Simulation summary

LDA gives wurtzite Al0.75Sc0.25N alloyed with Ga at 16.7% of the cation sites (Al28Sc12Ga8N48 SQS (one configuration), (0001) film strained biaxially by +2%, homogeneous +P to -P or reverse switching through the layered hexagonal structure) (remark: the same calculation in r2SCAN+rVV10 missed its lab check; real films switch at far lower fields) an intrinsic coercive field from the path's steepest slope (forward) of 18.4 MV/cm and an intrinsic coercive field from the path's steepest slope (backward) of 18.0 MV/cm.

a mean-field microkinetic model on r²SCAN+rVV10//rev-vdW-DF2 (worse than guessing on published processes) gives thermal ALD of RuAl on Al-terminated RuAl(100) from Ru(tmm)(CO)3, then Al(CH3)2Cl, then H2 (doses: 10 Pa for 2 s then 100 Pa for 10 s then 100 Pa for 10 s, with 5 s purges, tmm: trimethylenemethane) (remark: this model missed its lab check; growth from the precursor alone may be false; the model has no sink for the precursor's carbon, so any that stays limits growth; no growth of RuAl, with solid C favoured; that may be false, as this functional puts deposition too far uphill; not yet steady) a net Al growth per cycle (200 °C) of 0.018 atoms/nm² and a net Ru growth per cycle (200 °C) of 0.00 atoms/nm².